DFT results

Q: What does PBEsol give for the (110) surface of Pd5Zn4Al (P4/mmm) (6.6 Å film)?
A: The near-Fermi-level density of states (DOS, window half-width ≈ 0.2 eV) is 0.299 states/eV per atom.

Q: What does LDA give for NiAu3 (P4/mmm)?
A: The near-Fermi-level density of states (DOS, window half-width ≈ 0.2 eV) is 0.546 states/eV per atom and the mean Fermi speed is 5.358 10⁵ m/s.